At the DFT (r2SCAN) level, the neutral V_Hf defect (next to 5 N and 1 O) in Hf₅N₅O₂ (space group C2/m) (36-atom cell) shows an average outward movement of the atoms coordinating the defect site of 0.164 Å and a largest host-atom relaxation distance of 0.323 Å.